Ga₃AuNa (space group I4mm) | r2SCAN | mean Bader effective charge Q_B of Na 0.83 e | mean Bader effective charge Q_B of Au -1.06 e | mean Bader effective charge Q_B of Ga 0.08 e